[r2SCAN+rVV10] bare θ-TaN(0001), ending in Ta, etch step CH3F(g) → CH3 (on 3 Ta) + F (on 3 Ta) (CH3F breaking its C-F bond), 0.89 nm² cell (remark: a structure isn't fully relaxed; the surface is metastable, as it has a lower form): Bader charge of the reacting Ta atom at the transition state = 0.89 e, Bader charge of the reacting C atom at the transition state = 0.16 e, Bader charge of the reacting F atom at the transition state = -0.73 e